Calculated properties

Formula & Space group & Theory & Remark & MoIr$_3$Al$_2$–MoRu$_3$Al$_2$ mixing energy (P4/mmm endmembers as reference) [meV per atom] \\
\hline
Mo$_2$RuIr$_5$Al$_4$ & No. 139 & optPBE-vdW & doubtful & -16.08 \\